First-principles data

At the DFT-PBEsol level, the solute Si on the (111) surface of copper [Fm-3m] (Si substituting for an edge Cu atom of the close-packed B-type step (triangular microfacet) on unreconstructed vicinal (332), terrace width 11.7 Å, one Si per 7.6 Å of step) (remark: converged only to about 0.04 eV) shows a work function change relative to the clean surface of 0.12 eV. At the DFT-PBEsol level, adsorbed atomic Cl on the (110) surface of molybdenum [Im-3m] (Cl bound to 3 terrace Mo midway between steps, Cl–Cl spacing 8.1 Å parallel to the steps, which run along [1-11] between 11.5 Å terraces on non-reconstructed vicinal (5 4 -1)) (remark: converged only to about 0.04 eV) shows a work function change relative to the clean surface of -0.08 eV.